| Crystal | Case | Method | Remark | ⁷⁵As NQCC [MHz] | Quadrupolar asymmetry parameter η_Q | net unpaired spin inside the atomic Voronoi polyhedron [electrons] | s-orbital spin population in the atom's PAW sphere [electrons] | PAW-sphere p spin population of the atom [electrons] | d contribution to the site's PAW-sphere spin magnetisation [electrons] |
|---|---|---|---|---|---|---|---|---|---|
| zinc-blende gallium arsenide | substitutional Pt impurity at the Ga site (PtGa), charge 0, spin 3/2, about Td symmetry, nucleus: As with 1 Pt at 2.44 Å and 3 Ga at 2.45 to 2.46 Å, 2.44 Å from the atom with the most spin, mean of 4 alike | HSE06 | the ground state is unsure | 24.7 | 0.00 | 0.256 | 0.010 | 0.117 | 0.005 |